Calculated properties

Formula & Symmetry & System & Method & Peak relaxation-time-normalized power factor at room temperature [×10¹⁰ W/(m K² s)] & Peak relaxation-time-normalized power factor at 600 K [×10¹⁰ W/(m K² s)] & Peak relaxation-time-normalized power factor at 900 K [×10¹⁰ W/(m K² s)] \\
\hline
BaNb4O11 & P6322 & holes & r2SCAN+SOC & 15 & 23 & 23 \\